First-principles data

1. rhombohedral BiFeO3: HSE06 computed band gap 3.44 eV
2. Ga7Nb8BO32 [Cm, #8]: r2SCANh magnetic moment 0.00 μB per atom
3. In2Se2S [I41md, #109]: r2SCAN+rVV10 formation energy -0.62 eV per atom
4. HgAlI4(011) [P-1, #2]: r2SCAN+rVV10 surface energy 0.18 J/m²
5. TiMoC2(10-14) [R-3m, #166], sites: 2: the study of adsorption in the RPA (on RPBE's orbitals and r2SCAN's structures) adsorption energy of CO in the RPA -0.59 eV
6. CaPdSn2 [Cmcm, #63]: r²SCAN shear modulus 27 GPa, Young's modulus 71 GPa
7. LiNbO3-type LiReO3(0001): r2SCAN+rVV10 surface energy 1.51 J/m²
8. TiNiAs [Pnma, #62]: r²SCAN magnetic moment 0.00 μB per atom